Calculated properties

Calculations on the reaction NH2* + HCOOH → O2CH* + NH3 on amorphous Si3N4 with 4.3 NH2 and 4.3 NH per nm² (1.16 nm² cell) with ωB97M-V//r2SCAN+rVV10 (remark: not checked against measurements; its edge-sharing tetrahedra may be unusually reactive; one patch of a glass that a learned potential made; the slab has a lower form) yield an energy of the adsorbed products relative to the separated reactants of -0.74 eV, a ΔE, separated reactants → separated products of -0.44 eV, an E(separated products) − E(separated reactants), with the surface annealed of -0.60 eV and an energy required to desorb the gaseous product of 0.30 eV.
With BEEF-vdW on rev-vdW-DF2 geometries, we obtain for an ordered monolayer of the thiol C12H10S (R-SH → RS* + ½ H2, R = biphenyl-4-yl) on bare Pt(111) surface (grafting density 4.28 molecules/nm², 2 per simulation cell) (remark: this kind of calculation missed its lab check; such changes were mostly too negative) a work function shift ΔΦ on coating of -2.10 eV.
With harmonic transition-state theory on optB88-vdW//rev-vdW-DF2, we obtain for the elementary step CHCHCHCCCHO* + * → CCHCHCCCHO* + H* on Rh(211) (remark: the same calculation in rev-vdW-DF2 missed its lab check on barriers) a decadic logarithm of the forward rate coefficient in s⁻¹ at 200 °C of 9.0, a decadic logarithm of the forward rate coefficient in s⁻¹ at 300 °C of 9.7, a decadic logarithm of the forward rate coefficient in s⁻¹ at 400 °C of 10.3 and a log10 of the reverse rate coefficient in s⁻¹ per surface site at 300 °C, for unit coverages of the reacting species of 6.0.
With DFT-HSE06, we obtain for a Hf vacancy in HfO2 (space group Pca21) (overall spin moment 0 μB when the defect charge is 0, 1 μB when it is -1) (remark: the same atoms are lower as another defect; a lower electronic state was found; the carrier changes its orbital on the way; one vibration describes it poorly; from an extrapolated curve; such barriers missed their lab check, and real ones can be far lower) a classical thermal barrier for electron capture from the 1D configuration-coordinate model, starting charge state 0 of 0.00 eV.
With r2SCAN+rVV10, we obtain for a shorted capacitor of wurtzite Al0.67Sc0.33N (0001) between Al(111) electrodes (8 cation planes thick, ordered alloy with zigzag chains of the rarer cation, fcc Al strained to fit the film, abrupt single-domain model, with 1/3 H added for each outermost cation at its top interface, polarized toward the top interface) (remark: not checked against measurements; an electrode reconstructed) an out-of-plane zero-field polarization of the structure at the film center, relative to the layered hexagonal phase of 106.1 μC cm⁻², an electric displacement field (D) at the film midplane of 106.3 μC cm⁻² and a strain normal to the interface at the film's mid-thickness, taking bulk with the same in-plane lattice as zero of 0.1 %.
With DFT-PBEsol, we obtain for the band of the antisymmetric C-H stretch of CH3 bonded to Si (2 modes per cell) at the reacting site after the step SiH3CH3(g) → SiH2CH3* + H* (at two bonded surface atoms (bare Ge and bare Ge)) on H/Ge(110) (H-capped everywhere but the reacting site) (1.4 nm² supercell) (remark: not checked against measurements; the product may have lower forms) an infrared intensity per cell for polarization perpendicular to the surface of 0.8 km/mol.
With r2SCAN-D4//rev-vdW-DF2, we obtain for gaseous ZrC10H30N6Si in the saturated vapor over solid Zr2(C6H18N4Si)2(NMe2)4 (C6H18N4Si has SMILES CN(C)[Si]([N-2])(N(C)C)N(C)C) (molecular crystal, space group C2/c, 2 formula units per primitive cell) (remark: the same calculation in rev-vdW-DF2 missed its lab check on differences between like compounds; melting and decomposition are ignored; this method overstates metal-organics' vapor pressures, on average over tenfold) a y_i at T_sat(1 Torr) of 5.3e-16.
Calculations on an O atom (of a hydroxyl; neighbours Ga at 1.97 Å (which has 4 O), In at 2.32 Å (4 O), In at 2.41 Å (6 O); H at 1.006 Å; 1.01 Å from the defect) at interstitial H (charge -1; as a hydroxyl; nearest metals Ga at 2.4 Å, In at 2.4 Å, Ga at 2.4 Å, In at 2.7 Å and Ga at 2.7 Å) in amorphous InGaO_x (In/Ga = 2/1) with LAK on r2SCAN geometries (remark: such values missed their lab check; a learned potential made the glass; the structure isn't a minimum in HSE06; metals trap two of the electrons, and in HSE06 such forms are almost never as stable as charge +1) yield an electric quadrupole coupling constant C_Q of the O-17 nucleus of -4.09 MHz and an EFG tensor asymmetry of 0.67.
With scalar-relativistic r2SCAN, we obtain for the isolated neutral Mg–Re diatomic system (pair energy minus the sum of the isolated-atom energies, lowest state found) (remark: not checked against measurements) an interatomic potential at 0.6 Å of 714.3 eV, an interatomic potential at 0.7 Å of 417.8 eV and an interatomic potential at 0.8 Å of 260.2 eV.
Calculations on a Ga atom (bonded to 5 O; to 6 O without the defect; 2.75 Å from the defect) at interstitial H (charge -1; as a hydroxyl; nearest metals Ga at 2.2 Å, Zn at 2.3 Å, Ga at 2.7 Å, Ga at 2.7 Å and In at 3.0 Å) in amorphous form of InGaZnO4 with DFT-r2SCAN (remark: not checked against measurements; a learned potential made the glass; metals trap two of the electrons, and in HSE06 such forms are almost never as stable as charge +1; without the cell's charged background, about 0.2 eV higher per unit of positive charge; with the core hole its sign may differ) yield an initial-state Ga 1s binding energy relative to the average for gallium in the defect-free film of 0.11 eV and a Ga 1s binding energy shift in the initial-state approximation, relative to the same atom without the defect of 0.09 eV.
Calculations on H atom loss on electron ionization of gaseous H3PO3 leaving a rearranged HOPHO2⁺ cation and 2 free electrons (parent molecule: phosphonic acid) with B2GP-PLYP-D3(BJ)//ωB97X-D3(BJ) (remark: not checked against measurements) yield a thermochemical threshold at 0 K of 11.92 eV.
With scalar-relativistic r2SCAN, we obtain for the isolated neutral Br–Rb diatomic system (lowest electronic state obtained, classical binary collision, repulsive part of the potential only, energy in the centre-of-mass frame) (remark: not checked against measurements) a cross section for momentum transfer at an energy of 100 eV of 4.94 Å², a cross section for momentum transfer at an energy of 300 eV of 2.90 Å², a cross section for momentum transfer at an energy of 1000 eV of 1.50 Å² and a cross section for momentum transfer at an energy of 3000 eV of 0.787 Å².
Calculations on a C atom (bonded to H, 2 C and Hf; one of 2 alike) of intact adsorbed HfCp(NMe2)3 on pristine C54 TiSi2(001) (θ = 0.64 nm⁻²) with r2SCAN on r2SCAN+rVV10 geometries (remark: the thin slab distorts; the surface is metastable, as it has a lower form; partly dissociated, with a bond stretched by over 18%) yield a ground-state QTAIM charge of C of -0.28 e, a Bader charge on core-ionised C, counting the hole's positive charge of -1.33 e and a number of electrons gained by the adsorbate on core-hole formation from Bader analysis, which overestimates the charge transfer of 0.65.
With DD-PBE0 on HSE06 geometries, we obtain for a Co dopant on an In site in bixbyite In2O3 (space group Ia-3) (charge +1, spin 1/2, on the In site with 6 O at a mean 2.18 Å, about S6 symmetry, nucleus: In with 6 O at 2.14 to 2.23 Å, 6.35 Å from the atom with the most spin, mean of 6 alike) (remark: the isotropic part lacks core polarization) an isotropic hyperfine coupling constant a_iso for ¹¹⁵In of 1.34 MHz and a ¹¹⁵In anisotropic HF coupling A_aniso (A∥ = A_iso + 2A_aniso) of 0.07 MHz.
With DFT-r2SCAN, we obtain for an O atom (bonded to 1 In, 1 Ga and 1 Zn; 2.75 Å from the defect) at interstitial H (charge +1; as a hydroxyl; nearest metals Zn at 2.5 Å, Zn at 2.6 Å, In at 2.7 Å, In at 2.8 Å and Ga at 2.9 Å) in amorphous InGaZnO_x (In/Ga/Zn molar ratio 1/1/2) (remark: not checked against measurements; a learned potential made the glass; includes a lasting rearrangement of the glass; without the cell's charged background, about 0.2 eV higher per unit of positive charge; with the core hole its sign may differ) an initial-state O 1s binding energy relative to the average for oxygen in the defect-free film of -0.17 eV and an O 1s binding energy shift in the initial-state approximation, relative to the same atom without the defect of 0.05 eV.
With r2SCAN+rVV10 on rescaled r2SCAN geometries, we obtain for oxygen trapped by the copper vacancy in Al2Cu (space group I4/mcm) (O neighboring 4 Al, incl. Cu vacancy formation, μ_O from O2(g), μ_Cu from pure Cu) (remark: not checked against measurements) an E_sol (no ZPE) of -3.07 eV and a solution energy including r2SCAN zero-point energy of -3.05 eV.